Computed values

O interstitial near the amorphous ZrO2/amorphous Al2O3 interface, depth 4.4 Å in amorphous ZrO2 measured from interface 2, bonds to 2 O and 1 Zr in the +2 charge state and to 3 Zr in the -2 state / hybrid DFT (HSE06) (remark: one site in one model; a metastable level; this method missed its lab check) / E(0/-1) − E_V, with E_V of amorphous ZrO2 2.03 eV / depth of the (0/-1) defect level below the conduction band edge of amorphous ZrO2 3.04 eV / E(0/-1) − E_V, with E_V of amorphous Al2O3 1.65 eV / depth of the (0/-1) defect level below the conduction band edge of amorphous Al2O3 3.79 eV